DFT results

[r2SCAN+rVV10] HfZrS2Se2 [No. 156], As(S) (next to 3 Hf), 1/8 substitution (remark: doubtful: it includes the strain energy of another functional's geometry): substitution energy = 2.91 eV
[revPBE] ordered Hg0.5Zn0.5Se [No. 156], (11-20) facet, film thickness 8.3 Å (remark: doubtful: it includes the strain energy of another functional's geometry): surface energy = 0.01 J/m2
[DFT (r2SCAN)] TiRuO4 [No. 65], (010) facet, film thickness 10.0 Å (remark: doubtful: it includes the strain energy of another functional's geometry): surface energy = 0.74 J/m2
[MACE-MPA-0 (machine-learned potential)] ordered NiSi0.5Ge0.5 [No. 26]: volume = 12.9 Å³/atom
[DFT (LDA)] Pb2Sc2Se5 [P-3m1], I substituting for Se (next to 3 Sc), 1 in 20: calculated gap between filled and empty levels = 0.000 eV
[DFT-PBEsol] TaNi3 [Pmmn], (001) surface, 4.5 Å film: work function = 4.45 eV
[r2SCAN+rVV10] 4H-SiC, (10-10) facet, 10.7 Å film with H-terminated surfaces: electron affinity = 2.27 eV
[HSE06@PBE] Zn2GeP2Cl2 [C2], sheet, 2 layers: calculated band gap = 0.78 eV